Simulation summary

With PBE0-D3(BJ) on r2SCAN+rVV10 geometries, we obtain for the reaction Zn-O + HF → Zn-F + H-O of one molecule with one Zn-O bond in amorphous-phase InGaZnO$_4$ (at one 1.99 Å bond picked for a low product, with the attacked Zn bonded to 4 O, and the leaving O to 1 Ga, 1 Zn and 1 In at angles of 100° and 116° to the bond) (remark: a learned potential made the glass; the molecule falls apart with no barrier) a calculated supercell band gap at Γ in the product state of 3.46 eV.